{"compound": "BaSrS2", "space_group": "R-3m", "method": "DFT (r2SCAN)", "hole mass in the heaviest direction [mₑ]": 1.05, "holes' distance to the next band at their edge [eV]": 0.02, "least vertical distance from the electrons' band to the next, near its edge [eV]": 2.82, "holes' least distance to the next band, among the states near their edge [eV]": 0.00}
{"compound": "Tc4Pt2H", "space_group": "Cm", "method": "DFT (r2SCAN)", "magnetic moment [μB/atom]": 0.00}
{"compound": "rock-salt ThSe", "method": "linear response in PBEsol", "electron-phonon coupling λ": 0.33}
{"compound": "BaO", "space_group": "F-43m", "method": "DD-r2SCANH with spin-orbit coupling", "theoretical band gap [eV]": 4.62, "lab value": "BaO (phase not stated): band gap = 3.8 eV (123 to 303 K)"}
{"compound": "TiPtCu", "space_group": "I4mm", "method": "DFT (r2SCAN)", "formation energy [eV/atom]": -0.68}
{"compound": "Mg2ZnGa2", "space_group": "P4/mbm", "method": "DFT (r2SCAN)", "density [g/cm³]": 4.57, "energy above competing phases [meV/atom]": 49, "cohesive energy [eV/atom]": 2.23, "states at Fermi level [per eV per atom]": 0.28}
{"compound": "Ba2ZnF6", "space_group": "I4/mmm", "method": "DFT (r2SCAN)", "theoretical band gap [eV]": 5.71}
{"compound": "Cs2NaBiCl6", "space_group": "Fm-3m, No. 225", "method": "r2SCAN, of the electrons alone", "birefringence": 0.000, "refractive index": 1.722}
{"compound": "KNaPdTe2", "space_group": "Cmc21, No. 36", "method": "DFT (r2SCAN)", "formation energy [eV/atom]": -0.88}
{"compound": "BaCrH4", "space_group": "P4/mmm, No. 123", "method": "DFT (r2SCAN)", "volume [Å³/atom]": 12.1}
{"compound": "Sc2MoReC4", "space_group": "P-6m2, No. 187", "method": "DFT-PBEsol", "formation energy [eV/atom]": -0.43}
{"compound": "LiYPdSn", "space_group": "F-43m, No. 216", "method": "r2SCAN+rVV10", "magnetic moment [μB/atom]": 0.00}
{"compound": "ScRu2Si2", "space_group": "I4/mmm", "method": "DFT (r2SCAN)", "density [g/cm³]": 6.43, "energy above competing phases [meV/atom]": 26, "cohesive energy [eV/atom]": 6.04, "states at Fermi level [per eV per atom]": 0.48}
{"compound": "LiPd2In", "space_group": "Fm-3m, No. 225", "method": "DFT (r2SCAN)", "volume [Å³/atom]": 15.5}
{"compound": "CaMg2P2", "space_group": "P-3m1, No. 164", "method": "G0W0 with the Bethe-Salpeter equation (from r2SCAN)", "energy of the lowest direct exciton by G0W0 and the Bethe-Salpeter equation [eV]": 3.39, "theoretical binding energy of the exciton that the optical gap counts [eV]": 0.23}
{"compound": "LaNiPb", "space_group": "I41md, No. 109", "method": "PBEsol with the coupling to phonons", "Sommerfeld coefficient γ [mJ/(mol K²)]": 9.13}